Crystal  Symmetry  Theory  Elastic shear modulus [GPa]  Tensile modulus [GPa]
AgBaSe3Y  Cmcm, no. 63  r2SCAN+rVV10  27  69